First-principles data

With r²SCAN, we obtain for the (1 0 0) facet of TiFeB2 (Pmn2_1) (7.5 Å film) (remark: not the ground state) a calculated band gap of 0.00 eV.

With optB88-vdW, we obtain for the (1 1 0) facet of zinc-blende Si0.5Ge0.5 (11.8 Å film, hydrogen-capped) an ionization energy of 4.76 eV.

Calculations on the neutral N vacancy (V_N) (next to 3 In and 3 Sc) in YSc2In2N5 (R3m) (30-atom cell) with GGA-PBE yield a mean outward shift of the defect site's first shell of neighbours of 0.065 Å and a largest shift of a host atom of 0.152 Å.

Calculations on PtAl4 (I4/m) with GGA-PBE (remark: doubtful: it includes the strain energy of another functional's geometry) yield a formation energy of -0.38 eV/atom.

With GGA-PBE, we obtain for the (11-20) facet of ordered AlP0.5As0.5 (P3m1) (5.9 Å film) a mean distance to the nearest neighbour of 2.378 Å, a distance between the film's outermost nuclei of 4.497 Å and a shortest distance between two atoms of 2.324 Å.

Calculations on the (0 0 1) facet of GeSiN2O (P2_1) (9.6 Å film) with revPBE yield a calculated smallest direct gap of 3.029 eV.

With GGA-PBEsol, we obtain for the (0 1 0) facet of KHS (potassium sulfhydrate) (P2_1/m) (4.9 Å film) a surface energy of 0.22 J/m2.

Calculations on a Br substitutional on S (Br_S) in ordered TiSe0.5S0.5 (Pmm2) (under +1.2% of biaxial strain in the (010) plane ({11-20} on the underlying hexagonal axes), 1 in 8) with LDA yield a substitution energy of 1.93 eV.